Computed values

[HSE] 3C-SiC (space group F-43m), S on C's site, charge +1, 1 unpaired electron: onsite force constant Φ_ii of the sulfur atom along any direction = 19.6 eV/Å²